sodium thioarsenate (Na3AsS4) (space group No. 217); PET-MAD-S 1.6 (machine-learned potential); ΔHf: -0.95 eV atom⁻¹
Co2ZrSb2 (space group No. 164), P = 1.5 GPa; r²SCAN; length of lattice vector a: 4.307 Å; cell parameter along the c axis: 5.604 Å; D_calc: 8.349 g/cm³; average nearest-neighbor distance: 2.579 Å; minimum first-shell coordination distance d_min of Sb: 2.526 Å; longest Sb bond length in the first coordination shell: 2.633 Å